Relaxed structures from a DFT study of interstitial Mn in Al7BN8 (Cm)

They can include metastable forms and reference structures, such as a clean host or a free molecule. Learned potentials proposed many of the starting structures, and made any amorphous part.

A periodic cell (Al42B6MnN48, net moment 3 μB), relaxed in DD-RSH-CAM with forces of up to 0.15 eV/Å left:
97
Lattice="9.7657 0 0.0055 4.8829 -9.1373 0.0027 -0.0177 0 -10.5579" pbc="T T T"
N 8.057 -9.128 -10.551
Al 9.918 -9.121 -10.522
Al 5.035 -6.108 -10.525
N 12.94 -6.101 -10.549
Al 4.931 -3.045 -10.537
N 8.038 -3.046 -10.517
Al 7.406 -4.654 -9.766
Al 7.405 -1.438 -9.765
Al 2.572 -4.589 -9.703
N 10.498 -4.596 -9.741
Al 2.572 -1.503 -9.703
N 10.498 -1.495 -9.741
N 5.516 -7.65 -9.621
Al 7.404 -7.666 -9.632
N 10.399 -7.577 -9.619
Al 12.287 -7.563 -9.629
N 5.522 -4.549 -9.6
N 5.521 -1.541 -9.599
N 8.221 -4.989 -8.157
N 8.222 -1.104 -8.156
Al 10.053 -4.734 -7.97
Al 10.054 -1.358 -7.97
N 7.941 -7.834 -7.77
Al 4.963 -7.581 -7.848
Al 9.846 -7.648 -7.845
N 12.823 -7.397 -7.767
N 2.993 -4.671 -7.814
Al 4.911 -4.588 -7.82
Al 4.912 -1.503 -7.819
N 2.994 -1.422 -7.814
Mn 8.152 -3.046 -7.695
N 10.306 -3.046 -7.056
N 5.774 -9.073 -6.977
B 7.363 -9.105 -6.982
Al 12.296 -9.075 -7.014
Al 7.413 -6.155 -7.017
N 10.657 -6.155 -6.975
N 5.566 -6.073 -6.987
B 12.245 -6.126 -6.98
Al 2.453 -3.047 -6.98
N 5.566 -0.019 -6.986
N 5.389 -3.045 -6.819
B 6.826 -3.046 -6.398
N 12.763 -6.079 -5.388
N 2.997 -0.014 -5.394
Al 4.995 -9.127 -5.261
Al 4.887 -6.083 -5.271
N 8.004 -6.089 -5.266
Al 9.878 -6.102 -5.258
Al 9.728 -3.045 -5.252
Al 4.887 -0.009 -5.271
N 8.004 -0.002 -5.266
N 2.975 -3.046 -5.213
Al 4.803 -3.045 -5.085
N 7.774 -3.046 -5.146
N 5.503 -7.587 -4.366
Al 7.383 -7.595 -4.385
N 10.386 -7.641 -4.364
Al 12.265 -7.634 -4.382
N 10.339 -4.554 -4.361
N 10.339 -1.536 -4.361
Al 7.335 -4.656 -4.292
Al 2.443 -4.562 -4.344
N 5.45 -4.597 -4.308
Al 2.443 -1.53 -4.344
N 5.45 -1.494 -4.307
Al 7.335 -1.436 -4.292
N 12.815 -7.726 -2.552
Al 4.966 -7.62 -2.592
Al 9.85 -7.608 -2.59
N 7.934 -7.505 -2.555
Al 9.839 -4.594 -2.573
Al 9.84 -1.497 -2.573
N 7.926 -4.727 -2.489
Al 4.954 -4.568 -2.532
N 3.039 -4.438 -2.515
N 3.037 -1.655 -2.515
Al 4.953 -1.522 -2.532
N 7.927 -1.366 -2.489
N 10.607 -3.045 -1.765
N 5.565 -9.122 -1.733
Al 7.399 -9.131 -1.705
N 10.605 -9.122 -1.724
B 12.25 -9.098 -1.728
N 5.722 -6.104 -1.727
B 7.367 -6.133 -1.731
N 10.448 -6.105 -1.731
Al 12.282 -6.1 -1.703
B 2.482 -3.047 -1.74
N 5.574 -3.045 -1.7
Al 7.411 -3.046 -1.706
N 12.771 -9.07 -0.217
N 7.887 -6.161 -0.221
N 3.063 -3.047 -0.158
Al 4.911 -9.13 -0.017
Al 9.794 -6.099 -0.015
Al 9.96 -3.046 -0.004

A periodic cell (Al42B6MnN48, charge -1, net moment 2 μB), relaxed in DD-RSH-CAM with forces of up to 0.13 eV/Å left:
97
Lattice="9.7657 0 0.0055 4.8829 -9.1373 0.0027 -0.0177 0 -10.5579" pbc="T T T"
Al 4.884 -6.1 -10.479
N 12.78 -6.101 -10.471
Al 9.913 -3.042 -10.547
Al 5.031 -0.022 -10.55
Al 9.948 -6.1 -10.424
N 8.139 -6.102 -10.228
N 5.512 -7.628 -9.655
N 5.512 -4.572 -9.654
N 5.536 -1.569 -9.663
Al 7.417 -1.562 -9.674
Al 2.534 -1.501 -9.677
N 10.419 -1.494 -9.66
Al 7.42 -7.653 -9.613
N 10.459 -7.674 -9.61
Al 12.297 -7.642 -9.62
Al 2.531 -4.56 -9.626
Al 7.421 -4.55 -9.614
N 10.46 -4.526 -9.61
Al 9.866 -7.658 -7.863
Al 5.004 -7.615 -7.863
Al 5.003 -4.586 -7.862
Al 9.866 -4.542 -7.863
Al 4.996 -1.526 -7.891
Al 9.877 -1.537 -7.888
N 7.947 -7.801 -7.768
N 12.857 -7.501 -7.789
N 3.089 -4.702 -7.795
N 7.948 -4.402 -7.768
N 7.964 -1.644 -7.84
N 3.083 -1.421 -7.842
N 10.626 -6.1 -7.055
N 5.6 -6.1 -7.012
Al 7.437 -6.101 -6.996
B 12.274 -6.102 -7.025
B 7.388 -3.054 -7.008
Al 2.538 -3.04 -7.006
N 5.744 -3.047 -7.042
N 10.466 -3.033 -7.008
N 0.861 -0.015 -7.044
B 2.505 -0.012 -7.011
N 5.583 -0.029 -7.01
Al 7.42 -0.025 -7.003
N 7.879 -3.025 -5.466
N 2.997 -0.039 -5.469
N 12.824 -6.102 -5.442
Al 4.946 -6.101 -5.295
N 8.048 -6.101 -5.257
Al 9.932 -6.1 -5.294
Al 9.778 -3.056 -5.302
N 3.193 -3.032 -5.293
Al 5.063 -3.03 -5.293
Al 0.181 -0.033 -5.296
Al 4.896 -0.008 -5.304
N 8.076 -0.031 -5.29
Al 12.314 -7.661 -4.459
N 10.484 -7.644 -4.469
N 10.485 -4.555 -4.471
Al 2.549 -4.541 -4.466
N 5.518 -7.621 -4.377
Al 7.427 -7.635 -4.387
N 5.517 -4.58 -4.377
Al 7.426 -4.568 -4.386
Al 2.533 -1.566 -4.379
N 10.411 -1.571 -4.364
N 5.528 -1.492 -4.366
Al 7.415 -1.497 -4.376
N 8.259 -7.949 -2.787
N 8.261 -4.252 -2.789
Al 4.814 -7.742 -2.66
Al 10.076 -7.731 -2.671
Al 4.812 -4.458 -2.66
Al 10.079 -4.467 -2.672
N 12.695 -7.805 -2.578
N 2.928 -4.396 -2.584
Al 4.975 -1.538 -2.59
Al 9.857 -1.525 -2.587
N 3.068 -1.717 -2.524
N 7.95 -1.348 -2.52
B 6.313 -6.094 -1.856
N 5.577 -9.132 -1.754
N 4.911 -6.1 -1.793
Mn 8.09 -6.099 -1.791
N 5.575 -3.068 -1.754
B 2.478 -3.008 -1.756
B 7.361 -0.055 -1.754
N 10.388 -6.099 -1.731
Al 12.347 -6.101 -1.714
Al 7.434 -3.021 -1.747
N 10.67 -2.986 -1.711
N 5.787 -0.075 -1.714
Al 2.553 -0.045 -1.75
N 3.058 -3.051 -0.137
N 7.941 -0.012 -0.136
Al 4.943 -3.063 -0.024
N 8.05 -3.062 0.001
Al 0.061 0 -0.027
N 3.169 -0.002 -0.002

A periodic cell (Al42B6MnN48, charge -2, net moment 3 μB), relaxed in DD-RSH-CAM with forces of up to 0.13 eV/Å left:
97
Lattice="9.7657 0 0.0055 4.8829 -9.1373 0.0027 -0.0177 0 -10.5579" pbc="T T T"
Al 4.877 -6.1 -10.473
N 12.775 -6.078 -10.456
N 3.149 -0.021 -10.549
Al 5.027 -0.023 -10.547
Al 9.97 -6.093 -10.417
N 8.155 -6.105 -10.223
N 5.513 -7.629 -9.653
N 5.52 -4.581 -9.661
N 5.543 -1.563 -9.667
Al 7.42 -1.565 -9.669
N 10.43 -1.498 -9.661
Al 7.426 -7.658 -9.607
N 10.462 -7.676 -9.608
Al 12.3 -7.634 -9.613
Al 7.425 -4.554 -9.61
Al 2.567 -4.493 -9.585
N 10.475 -4.52 -9.609
Al 2.565 -1.559 -9.642
Al 9.857 -7.668 -7.859
Al 4.997 -7.607 -7.858
Al 4.955 -4.562 -7.874
Al 9.884 -4.55 -7.862
Al 4.953 -1.553 -7.9
Al 9.895 -1.532 -7.887
N 7.943 -7.763 -7.76
N 12.854 -7.542 -7.785
N 7.96 -4.399 -7.765
N 7.974 -1.656 -7.836
N 3.051 -1.287 -7.781
N 3.058 -4.835 -7.732
Al 2.58 -3.043 -7.107
N 5.729 -9.132 -7.033
B 7.395 -9.126 -7.004
N 5.592 -6.083 -7.014
Al 7.43 -6.083 -6.993
N 10.609 -6.125 -7.044
B 12.274 -6.136 -7.011
B 7.397 -3.053 -7.012
N 5.762 -3.049 -7.035
N 10.487 -3.034 -7.021
N 5.577 -0.047 -7.014
Al 7.415 -0.047 -7.002
N 7.895 -3.026 -5.464
N 12.82 -6.132 -5.416
N 2.997 -0.012 -5.447
Al 4.941 -6.099 -5.295
Al 9.922 -6.109 -5.294
Al 9.796 -3.054 -5.321
N 3.193 -3.033 -5.34
Al 5.061 -3.033 -5.302
Al 0.174 -0.024 -5.296
Al 4.895 -0.012 -5.307
N 8.068 -0.037 -5.282
N 8.038 -6.097 -5.247
N 10.476 -7.65 -4.459
N 10.48 -4.559 -4.482
Al 2.548 -4.542 -4.5
Al 12.308 -7.671 -4.442
N 5.516 -7.616 -4.368
Al 7.425 -7.63 -4.37
N 5.519 -4.577 -4.375
Al 7.428 -4.561 -4.388
Al 2.534 -1.566 -4.415
N 10.41 -1.567 -4.375
N 5.532 -1.498 -4.367
Al 7.418 -1.506 -4.375
N 8.252 -7.931 -2.762
N 8.257 -4.256 -2.786
Al 4.814 -7.738 -2.654
Al 10.069 -7.728 -2.661
Al 4.805 -4.452 -2.663
Al 10.078 -4.467 -2.682
N 12.695 -7.808 -2.563
N 2.924 -4.402 -2.625
N 3.067 -1.706 -2.569
Al 4.973 -1.541 -2.592
Al 9.859 -1.524 -2.597
N 7.951 -1.349 -2.52
N 5.579 -9.133 -1.756
N 4.902 -6.094 -1.791
B 6.305 -6.086 -1.834
Mn 8.083 -6.091 -1.771
B 2.486 -3.005 -1.782
N 10.393 -6.094 -1.732
Al 12.355 -6.084 -1.708
N 5.574 -3.067 -1.748
Al 7.433 -3.023 -1.74
N 10.661 -2.984 -1.733
Al 2.558 -0.058 -1.746
N 5.785 -0.075 -1.713
B 7.365 -0.053 -1.745
N 3.041 -3.05 -0.27
N 7.948 -0.011 -0.135
Al 4.913 -3.065 -0.006
N 8.058 -3.064 0.004
Al 9.946 -3.042 0.005
Al 0.072 -0.006 -0.023

A periodic cell (Al42B6MnN48, charge -3, net moment 2 μB), relaxed in DD-RSH-CAM with forces of up to 0.14 eV/Å left:
97
Lattice="9.7657 0 0.0055 4.8829 -9.1373 0.0027 -0.0177 0 -10.5579" pbc="T T T"
N 8.052 -3.065 -10.552
Al 4.872 -6.097 -10.465
Al 4.866 -3.066 -10.54
N 3.151 -0.046 -10.535
Al 5.027 -0.028 -10.541
Al 9.981 -6.088 -10.414
N 12.773 -6.06 -10.446
N 8.162 -6.111 -10.228
N 5.515 -7.629 -9.652
N 5.536 -4.59 -9.665
N 5.556 -1.558 -9.669
Al 7.426 -1.567 -9.663
N 10.441 -1.504 -9.659
Al 7.431 -7.669 -9.601
N 10.463 -7.677 -9.607
Al 12.303 -7.626 -9.61
Al 7.433 -4.559 -9.606
N 10.484 -4.519 -9.61
Al 2.6 -1.634 -9.596
Al 2.597 -4.423 -9.545
Al 9.848 -7.679 -7.856
Al 4.987 -7.596 -7.855
Al 9.906 -4.554 -7.861
Al 4.904 -4.532 -7.889
Al 4.905 -1.584 -7.912
Al 9.915 -1.526 -7.885
N 7.937 -7.725 -7.753
N 12.847 -7.575 -7.782
N 7.975 -4.399 -7.763
N 7.987 -1.662 -7.832
N 3.03 -4.924 -7.695
N 3.024 -1.193 -7.735
Al 2.618 -3.039 -7.208
N 5.716 -9.109 -7.023
B 7.394 -9.088 -6.989
B 12.268 -6.174 -7.001
N 5.581 -6.065 -7.018
Al 7.42 -6.062 -6.991
N 10.596 -6.15 -7.034
N 5.783 -3.051 -7.03
B 7.403 -3.054 -7.013
N 10.503 -3.033 -7.03
N 5.569 -0.066 -7.018
Al 7.408 -0.067 -7.002
N 7.904 -3.027 -5.461
N 7.878 -9.121 -5.422
N 12.818 -6.158 -5.397
N 3.195 -3.033 -5.378
Al 4.936 -6.097 -5.298
Al 9.912 -6.116 -5.293
Al 9.807 -3.052 -5.337
Al 5.058 -3.034 -5.313
Al 0.165 -0.016 -5.295
Al 4.891 -0.016 -5.31
N 8.059 -0.041 -5.274
N 8.029 -6.094 -5.238
N 10.475 -4.561 -4.494
Al 2.546 -4.544 -4.538
N 10.469 -7.656 -4.449
Al 12.302 -7.678 -4.427
N 5.51 -7.613 -4.359
N 5.517 -4.574 -4.374
Al 7.426 -4.557 -4.385
Al 2.534 -1.565 -4.449
N 10.409 -1.563 -4.385
N 5.534 -1.502 -4.367
Al 7.418 -1.512 -4.373
Al 7.421 -7.621 -4.347
N 8.257 -4.252 -2.786
N 8.249 -7.926 -2.738
Al 10.065 -7.727 -2.651
Al 10.08 -4.465 -2.693
N 2.919 -4.413 -2.667
Al 4.796 -4.446 -2.663
N 12.696 -7.809 -2.552
Al 4.814 -7.733 -2.643
N 3.066 -1.701 -2.608
Al 4.971 -1.546 -2.592
Al 9.86 -1.522 -2.604
N 7.951 -1.35 -2.518
N 5.582 -9.134 -1.756
N 4.904 -6.088 -1.785
B 6.307 -6.073 -1.842
Mn 8.084 -6.082 -1.768
B 2.489 -3.002 -1.816
N 10.656 -2.981 -1.755
N 10.397 -6.09 -1.734
Al 12.358 -6.07 -1.702
N 5.572 -3.067 -1.741
Al 7.431 -3.025 -1.73
Al 2.564 -0.076 -1.735
N 5.786 -0.076 -1.712
B 7.368 -0.053 -1.737
N 3.031 -3.055 -0.365
N 7.957 -0.009 -0.134
Al 9.965 -3.043 0
Al 0.086 -0.013 -0.016

A periodic cell (Al42B6MnN48, charge +5, net moment 2 μB), relaxed in DD-RSH-CAM with forces of up to 0.14 eV/Å left:
97
Lattice="9.7657 0 0.0055 4.8829 -9.1373 0.0027 -0.0177 0 -10.5579" pbc="T T T"
N 7.96 -9.134 -10.53
Al 4.971 -6.129 -10.543
N 12.866 -6.109 -10.546
N 8.089 -3.005 -10.403
Al 7.177 -1.419 -9.937
Al 2.665 -1.607 -9.836
Al 12.217 -7.572 -9.653
Al 2.497 -4.64 -9.676
Al 7.275 -4.576 -9.693
N 5.374 -1.564 -9.689
N 5.465 -7.67 -9.611
Al 7.332 -7.657 -9.622
N 10.326 -7.577 -9.616
N 5.433 -4.556 -9.63
N 10.318 -4.533 -9.585
N 10.335 -1.567 -9.558
Mn 8.984 -2.734 -8.573
N 7.921 -1.292 -8.168
N 3.017 -1.808 -8.024
Al 4.925 -7.556 -7.859
Al 4.895 -4.633 -7.869
Al 4.918 -1.597 -7.883
Al 9.839 -7.693 -7.841
N 12.797 -7.492 -7.794
N 2.964 -4.836 -7.802
Al 10.073 -4.753 -7.775
N 7.946 -4.302 -7.77
Al 1.221 -1.319 -7.797
N 7.933 -7.679 -7.706
N 10.348 -2.981 -7.102
B 12.252 -6.186 -6.959
N 5.559 -6.064 -6.987
Al 2.57 -3.258 -6.977
N 5.704 -3.127 -6.968
N 5.516 -0.096 -7.014
Al 12.23 -9.042 -6.947
N 5.839 -8.927 -6.894
N 10.614 -6.226 -6.942
Al 7.38 -6.052 -6.924
B 7.289 -8.595 -6.668
B 7.136 -3.404 -6.699
N 7.881 -9.031 -5.37
N 12.758 -6.119 -5.413
N 7.806 -3.084 -5.413
Al 9.779 -9.132 -5.255
N 3.091 -3.047 -5.274
Al 9.722 -3.034 -5.294
N 7.995 -0.022 -5.268
Al 4.971 -9.107 -5.208
Al 4.88 -6.091 -5.25
N 8 -6.064 -5.22
Al 9.877 -6.127 -5.21
Al 4.959 -3.053 -5.191
Al 12.258 -7.649 -4.351
Al 2.485 -4.565 -4.379
N 10.364 -4.536 -4.422
Al 2.477 -1.539 -4.38
N 5.463 -1.503 -4.355
Al 7.325 -1.483 -4.353
N 10.363 -1.543 -4.417
N 5.488 -7.58 -4.32
N 10.383 -7.648 -4.334
Al 7.358 -7.521 -4.262
N 5.489 -4.593 -4.338
Al 7.347 -4.627 -4.277
Al 4.938 -7.635 -2.552
Al 9.84 -7.595 -2.561
Al 4.957 -4.576 -2.569
Al 9.837 -4.607 -2.634
N 3.04 -4.451 -2.565
Al 4.961 -1.53 -2.57
Al 9.829 -1.494 -2.633
N 12.787 -7.75 -2.527
N 7.916 -7.464 -2.462
N 7.928 -4.699 -2.468
N 3.042 -1.659 -2.548
N 7.919 -1.409 -2.526
N 10.61 -3.053 -1.877
B 12.207 -9.074 -1.758
B 2.484 -3.09 -1.847
N 10.581 -9.125 -1.731
N 5.707 -6.104 -1.713
B 7.317 -6.12 -1.692
N 10.418 -6.069 -1.697
Al 12.255 -6.094 -1.718
N 5.576 -3.055 -1.708
Al 7.406 -3.049 -1.733
N 0.647 -0.03 -1.701
Al 2.48 -0.003 -1.721
N 2.933 -3.133 -0.25
N 12.733 -9.072 -0.199
Al 10.104 -3.081 -0.168
N 7.84 -6.096 -0.074
Al 4.848 -3.102 -0.053
Al 9.843 -9.092 -0.006
Al 14.615 -9.134 0.005
Al 9.726 -6.093 -0.002

A periodic cell (Al42B6MnN48, charge +5, net moment 2 μB), relaxed in DD-RSH-CAM with forces of up to 0.11 eV/Å left:
97
Lattice="9.7657 0 0.0055 4.8829 -9.1373 0.0027 -0.0177 0 -10.5579" pbc="T T T"
Al 4.975 -6.126 -10.527
N 8.033 -3.026 -10.503
N 3.06 -0.013 -10.534
Al 9.704 -0.019 -10.532
Al 7.175 -1.453 -9.958
Al 2.634 -1.63 -9.837
Al 12.211 -7.602 -9.664
Al 2.494 -4.643 -9.693
Al 7.298 -4.555 -9.705
N 5.367 -1.578 -9.711
N 5.457 -7.674 -9.619
Al 7.325 -7.663 -9.629
N 10.324 -7.606 -9.626
N 5.446 -4.561 -9.64
N 10.343 -4.589 -9.624
N 10.317 -1.566 -9.523
Mn 8.938 -2.644 -8.397
N 7.794 -1.24 -8.197
N 3.035 -1.824 -8.03
Al 4.917 -7.566 -7.863
Al 4.903 -4.635 -7.884
Al 4.922 -1.597 -7.903
Al 9.824 -7.688 -7.849
N 12.786 -7.479 -7.8
N 2.978 -4.845 -7.823
Al 10.128 -4.733 -7.813
N 7.92 -4.298 -7.758
Al 1.254 -1.353 -7.775
N 7.918 -7.675 -7.718
Al 12.193 -9.045 -6.993
N 10.606 -6.224 -6.958
B 12.257 -6.19 -6.999
N 5.555 -6.073 -6.995
Al 2.589 -3.277 -6.971
N 5.69 -3.129 -6.967
N 10.447 -3.031 -7.048
N 5.479 -0.087 -7.016
N 5.835 -8.939 -6.898
Al 7.38 -6.032 -6.944
B 7.278 -8.593 -6.684
B 7.122 -3.417 -6.704
N 7.864 -9.035 -5.377
N 12.755 -6.118 -5.423
N 7.808 -3.092 -5.417
Al 4.874 -6.082 -5.271
N 3.103 -3.058 -5.264
Al 9.744 -3.059 -5.295
Al 4.878 -0.007 -5.277
N 7.985 -0.033 -5.306
Al 4.958 -9.129 -5.224
N 7.998 -6.071 -5.235
Al 9.874 -6.12 -5.228
Al 4.96 -3.058 -5.198
Al 12.233 -7.661 -4.451
Al 2.476 -4.568 -4.385
N 10.361 -4.551 -4.4
Al 2.464 -1.555 -4.386
N 10.349 -1.553 -4.405
N 5.454 -1.504 -4.365
Al 7.319 -1.491 -4.376
N 10.368 -7.654 -4.347
N 5.463 -7.585 -4.33
Al 7.368 -7.528 -4.297
N 5.491 -4.602 -4.343
Al 7.353 -4.638 -4.286
N 12.661 -7.812 -2.559
Al 9.817 -7.619 -2.577
Al 4.945 -4.562 -2.583
Al 9.844 -4.613 -2.618
N 3.031 -4.459 -2.571
N 3.016 -1.666 -2.551
Al 4.939 -1.55 -2.587
Al 9.811 -1.517 -2.623
Al 5.156 -7.597 -2.545
N 7.883 -7.483 -2.48
N 7.933 -4.729 -2.481
N 7.897 -1.414 -2.542
B 2.461 -3.088 -1.818
N 10.59 -3.057 -1.823
B 7.307 -0.037 -1.752
N 5.711 -6.068 -1.7
B 7.345 -6.093 -1.686
N 10.433 -6.113 -1.72
Al 12.265 -6.047 -1.694
N 5.561 -3.058 -1.734
Al 7.394 -3.076 -1.73
N 0.62 -0.028 -1.702
Al 2.481 -0.03 -1.714
N 5.676 -0.011 -1.746
N 2.948 -3.144 -0.26
N 12.722 -9.102 -0.237
N 7.849 -6.104 -0.092
Al 4.85 -3.109 -0.065
Al 9.984 -3.095 -0.111
Al 9.828 -9.116 -0.003
Al 9.741 -6.116 -0.004
N 12.892 -6.131 0.008

A periodic cell (Al42B6MnN48, charge +3, net moment 2 μB), relaxed in DD-RSH-CAM with forces of up to 0.20 eV/Å left:
97
Lattice="9.7657 0 0.0055 4.8829 -9.1373 0.0027 -0.0177 0 -10.5579" pbc="T T T"
N 7.964 -9.123 -10.546
Al 9.827 -9.122 -10.459
Al 9.778 -6.059 -10.531
N 12.868 -6.08 -10.521
Al 4.963 -6.04 -10.485
Al 9.884 -3.054 -10.497
Al 4.898 -3.023 -10.533
N 8.01 -2.978 -10.516
N 5.476 -7.61 -9.686
Al 7.353 -7.613 -9.66
Al 2.477 -1.495 -9.652
N 10.352 -1.463 -9.694
N 10.34 -7.564 -9.609
Al 12.215 -7.524 -9.575
Al 2.494 -4.58 -9.623
N 10.383 -4.576 -9.602
N 5.487 -4.516 -9.59
Al 7.361 -4.437 -9.565
N 5.486 -1.523 -9.616
Al 7.348 -1.504 -9.618
Al 4.952 -7.574 -7.899
Al 9.829 -1.54 -7.91
N 7.921 -7.731 -7.825
Al 9.836 -7.611 -7.829
N 12.804 -7.472 -7.759
N 3.028 -4.705 -7.777
Al 4.943 -4.578 -7.817
Al 9.846 -4.542 -7.832
N 7.922 -4.416 -7.77
N 7.926 -1.619 -7.776
Al 4.975 -1.514 -7.842
N 3.049 -1.399 -7.838
N 5.735 -9.13 -7.143
B 2.495 -0.032 -7.104
N 10.46 -9.13 -6.979
N 5.531 -6.108 -6.959
Al 7.369 -6.077 -6.991
N 10.588 -6.074 -6.993
B 12.209 -6.062 -6.983
B 7.335 -3.071 -6.981
Al 2.502 -3.041 -6.986
N 5.71 -3.047 -6.992
N 10.429 -3.012 -6.987
Al 12.295 -9.119 -6.947
N 2.978 -0.065 -5.532
N 12.719 -6.088 -5.364
N 7.862 -3.079 -5.431
Al 0.302 -0.007 -5.442
N 7.995 -6.09 -5.253
Al 9.867 -6.055 -5.264
N 3.136 -3.065 -5.258
Al 5.009 -3.071 -5.25
Al 9.753 -3.029 -5.283
Al 4.877 -0.029 -5.308
Al 4.85 -6.104 -5.243
N 12.976 -9.112 -5.13
Al 7.491 -7.688 -4.55
N 10.281 -7.637 -4.381
Al 12.111 -7.583 -4.398
Al 2.485 -4.53 -4.351
Al 2.554 -1.567 -4.394
Al 7.359 -1.591 -4.432
N 10.418 -1.471 -4.353
N 5.481 -7.65 -4.29
N 5.503 -4.614 -4.327
Al 7.372 -4.611 -4.345
N 10.354 -4.517 -4.326
N 5.496 -1.501 -4.345
Mn 13.909 -9 -3.273
N 7.868 -7.888 -2.738
N 8.18 -1.594 -2.735
Al 9.742 -7.641 -2.599
Al 4.959 -4.5 -2.57
Al 10.07 -1.776 -2.552
Al 4.972 -1.539 -2.566
N 12.614 -7.828 -2.493
Al 6.044 -7.462 -2.507
Al 9.857 -4.633 -2.544
N 3.066 -4.497 -2.502
N 3.043 -1.798 -2.522
N 7.944 -4.65 -2.426
N 0.633 -0.01 -1.806
N 10.523 -9.114 -1.663
N 10.399 -6.16 -1.717
Al 12.26 -6.102 -1.685
B 2.524 -3.156 -1.677
N 10.683 -3.189 -1.657
N 5.597 -3.004 -1.702
Al 7.437 -2.936 -1.695
Al 2.561 -0.23 -1.704
N 5.842 -5.897 -1.616
B 11.982 -8.802 -1.478
B 7.301 -5.562 -1.408
N 12.684 -9.055 -0.13
N 7.893 -5.968 -0.085
N 3.026 -3.053 -0.115
Al 14.611 -9.094 -0.039

A periodic cell (Al42B6MnN48, charge +3, net moment 4 μB), relaxed in DD-RSH-CAM with forces of up to 0.11 eV/Å left:
97
Lattice="9.7657 0 0.0055 4.8829 -9.1373 0.0027 -0.0177 0 -10.5579" pbc="T T T"
N 7.953 -9.119 -10.545
N 12.861 -6.066 -10.511
Al 4.953 -6.038 -10.482
Al 9.759 -6.049 -10.519
Al 4.9 -3.018 -10.534
N 8.007 -2.968 -10.518
Al 9.883 -3.044 -10.506
Al 9.813 -9.117 -10.449
N 5.466 -7.611 -9.684
Al 7.342 -7.611 -9.656
Al 2.472 -1.492 -9.651
N 10.349 -1.454 -9.697
N 10.333 -7.559 -9.605
Al 12.211 -7.511 -9.565
Al 2.492 -4.571 -9.617
N 10.382 -4.567 -9.607
N 5.485 -4.512 -9.592
Al 7.358 -4.428 -9.565
N 5.486 -1.517 -9.615
Al 7.347 -1.492 -9.621
Al 4.953 -7.585 -7.888
Al 9.83 -1.54 -7.909
N 7.917 -7.735 -7.823
Al 9.833 -7.616 -7.825
N 12.805 -7.477 -7.751
N 3.03 -4.713 -7.775
Al 4.942 -4.584 -7.818
Al 9.845 -4.547 -7.842
N 7.921 -4.422 -7.773
N 7.929 -1.615 -7.779
Al 4.978 -1.52 -7.841
N 3.049 -1.402 -7.838
N 5.732 -9.135 -7.121
B 2.495 -0.039 -7.1
N 10.466 -9.135 -6.98
N 5.528 -6.112 -6.956
Al 7.365 -6.081 -6.992
N 10.586 -6.077 -6.995
B 12.209 -6.067 -6.982
Al 2.507 -3.05 -6.991
N 5.719 -3.054 -6.996
B 7.339 -3.083 -6.986
N 10.437 -3.025 -7.012
Al 12.301 -9.122 -6.942
N 2.994 -0.075 -5.536
N 12.718 -6.095 -5.362
N 7.87 -3.092 -5.444
Al 0.309 -0.047 -5.403
N 7.992 -6.096 -5.255
Al 9.861 -6.056 -5.269
N 3.169 -3.094 -5.274
Al 5.031 -3.086 -5.253
Al 9.771 -3.053 -5.308
Al 4.887 -0.041 -5.311
Al 4.851 -6.116 -5.239
N 12.975 -9.106 -5.101
Al 7.511 -7.701 -4.553
N 10.251 -7.642 -4.385
Al 12.076 -7.565 -4.386
Al 2.489 -4.536 -4.35
Al 2.59 -1.595 -4.426
Al 7.379 -1.604 -4.444
N 10.494 -1.555 -4.42
N 5.485 -7.665 -4.28
N 5.51 -4.628 -4.323
Al 7.377 -4.617 -4.345
N 10.355 -4.531 -4.328
N 5.511 -1.51 -4.343
Mn 13.856 -8.961 -3.19
N 8.249 -1.633 -2.774
N 7.874 -7.885 -2.737
Al 9.746 -7.622 -2.591
Al 4.965 -4.496 -2.567
Al 10.145 -1.806 -2.632
Al 4.977 -1.536 -2.565
N 12.502 -7.735 -2.458
Al 6.069 -7.452 -2.513
Al 9.841 -4.621 -2.548
N 3.072 -4.481 -2.499
N 3.047 -1.798 -2.532
N 7.933 -4.649 -2.423
N 0.637 -0.02 -1.818
N 10.5 -9.105 -1.654
N 10.358 -6.13 -1.699
Al 12.217 -6.054 -1.661
B 2.531 -3.156 -1.678
N 10.691 -3.19 -1.657
N 5.608 -2.996 -1.703
Al 7.451 -2.928 -1.699
Al 2.575 -0.231 -1.709
N 5.838 -5.898 -1.612
B 11.933 -8.722 -1.458
B 7.292 -5.552 -1.4
N 12.669 -9.031 -0.139
N 7.878 -5.963 -0.078
N 3.029 -3.046 -0.115
Al 14.601 -9.093 -0.043
